r2SCAN+rVV10 predicts that the sodium palladium chloride Na2PdCl6 in R-3, No. 148 has a total magnetic moment per atom of 0.00 Bohr magnetons per atom.
PBE predicts that the aluminum antimonide AlSb in Pa-3, No. 205 has a total magnetic moment per atom of 0.00 Bohr magnetons per atom.
As measured, MgIn2S4 (spinel, Fd-3m) has a density of 4.132 g/cm³ (X-ray density). r2SCAN predicts that the magnesium indium sulfide MgIn2S4 in P3m1, No. 156 has a ρ of 3.72 g/cm³, an energy above the lowest-energy combination of other phases of 81 meV/atom and a cohesion energy of 3.58 eV/atom.
G0W0@r2SCAN gives the barium platinum fluoride BaPtF6 in R-3, No. 148 (start: r²SCAN) a smallest direct quasiparticle gap from G0W0 on top of r2SCAN of 6.76 eV and a r2SCAN-based G0W0 direct–fundamental gap difference of 0.03 eV.
r2SCAN+rVV10 predicts that NaInSe2 in R-3m has a ρ of 5.20 g/cm³, an energy above the lowest-energy combination of other phases of -62 meV/atom and a cohesion energy of 3.30 eV/atom.
r2SCAN predicts that LuPS in P4/nmm has a total magnetic moment per atom of 0.00 Bohr magnetons per atom.
r2SCAN+rVV10 gives Mg2CdMnTe4 in Pnma a ΔEf of -0.75 eV/atom.
r2SCAN gives BaP2N4 in Ama2, No. 40 an energy above the lowest-energy combination of other phases of 54 meV/atom.
r2SCAN predicts that NaCuTiS3 in Pnma has a total magnetic moment per atom of 0.00 Bohr magnetons per atom.
HSE06 predicts that Ag2RaGeS4 in I-42m, No. 121 has a calculated lowest direct bandgap of 2.38 eV.
PBE gives Sc4Fe5Co3 intermetallic in P2, No. 3 a total magnetic moment per atom of 0.99 Bohr magnetons per atom.
r2SCAN gives Ca2AuBi intermetallic in P2_1/m, No. 11 an Au Bader charge of -1.32 e.
r2SCAN gives Ti5GeSb2 in I4/mcm, No. 140 a ρ of 6.57 g/cm³, an energy above the lowest-energy combination of other phases of -23 meV/atom, a cohesion energy of 4.71 eV/atom and an electronic DOS g(EF) of 0.80 per eV per atom.
PBE gives the strontium copper aluminum silicide SrCuAl2Si in I4mm, No. 107 a ρ of 4.02 g/cm³, an energy above the lowest-energy combination of other phases of -49 meV/atom, a cohesion energy of 3.69 eV/atom and an electronic DOS g(EF) of 0.24 per eV per atom.
r2SCAN gives K2CeGa6 in R-3m a ΔEf of -0.25 eV/atom.
r2SCAN+rVV10 gives the thallium mercury scandium fluoride Tl3Hg2Sc2F11 in C2/m, No. 12 (nonmagnetic calculation) a cell volume per atom of 18.5 Å³ per atom.
HSE06 gives RaCa2Bi2 intermetallic in Pnma, No. 62 a calculated band-gap energy of 1.22 eV.
HSEsol gives the lithium gold phosphide Li2AuP in Cmcm, No. 63 a ΔEf of -0.61 eV/atom.
r2SCAN predicts that Li10Ti3Si2O15 in Cmc2_1, No. 36 has a ΔEf of -2.77 eV/atom.
r2SCAN gives K2GdCuMo2O10 in P-1, No. 2 a bulk modulus of 43 GPa, a shear modulus G of 21 GPa and a Young's modulus of 54 GPa.
r2SCAN predicts that Re2O5F in Cmmm, No. 65 has a ρ of 7.22 g/cm³, an energy above the lowest-energy combination of other phases of -27 meV/atom, a cohesion energy of 5.63 eV/atom and an electronic DOS g(EF) of 0.27 per eV per atom.
Measurements on RhF6 (phase not stated) find a density of 3.1 g/cm³. r2SCAN predicts that the rhodium fluoride RhF6 in R-3, No. 148 has a ρ of 3.70 g/cm³, an energy above the lowest-energy combination of other phases of -105 meV/atom and a cohesion energy of 2.96 eV/atom.
r2SCAN+rVV10 predicts that the potassium tantalum sulfide KTaS3 in Pna2_1, No. 33 has a calculated lowest direct bandgap of 0.34 eV.
PBEsol+DMFT at 600 K, paramagnetic gives RhGeO4 in I4_1md, No. 109 (double counting: following, kelvin: 600) a DMFT bandgap Eg in the PM phase of 0.0 eV, a largest long-time local moment (z component, paramagnetic DMFT) of 0.6 μ_B and a largest single-axis instantaneous local moment from dynamical mean-field theory of 1.39 μ_B.